{"compound": "Ba2NdSbO6", "space_group": "R-3, no. 148", "method": "r2SCAN+D3(BJ)", "remark": "4f moments left out", "largest atomic spin magnetic moment [Bohr magnetons]": 0.000}
{"compound": "NaAuC2N2", "space_group": "R-3, no. 148", "method": "PBEsol", "remark": "doubtful", "hole eff. mass (directional harmonic avg.) [mₑ]": 0.339}